{"compound": "CsO2Cl", "space_group": "Cmcm", "method": "r2SCAN+D4", "cell volume per atom [Å3/atom]": 22.6}